Computed values

We ran r²SCAN on Ti-doped GaN (P63mc, 2.78% of Ga sites substituted, 1.2×10²¹ cm⁻³) (neutral dopant superlattice, lattice fixed at the undoped r2SCAN value, C$_{s}$ site, without SOC) (remark: not checked against measurements; another form is close in energy, and other methods may prefer it; dopant states pin the Fermi level, so the carrier count is an estimate) and found that its electron Fermi energy referenced to the conduction band edge is 0.512 eV.